Calculated properties

With r²SCAN, we obtain for ScAlO3 perovskite in Pnma an elongation of the equilibrium shape of 1.02, a flatness of the equilibrium shape of 1.1, a mean surface energy of the equilibrium shape of 1.744 J/m² and a formation energy of a 5 nm particle of -3.437 eV per atom.
With RPBE, we obtain for the (0001) surface of Y2AuZn16 in R3m an adsorption energy of whole CO in RPBE of -0.65 eV.
Calculations on Bi3GaS6 in R3m, no. 160 with HSE06+D3 yield a volume of 22.9 Å³ per atom.
With r²SCAN+rVV10, we obtain for ordered AlSb0.25As0.75 in P-43m, no. 215 a calculated least direct gap of 1.06 eV.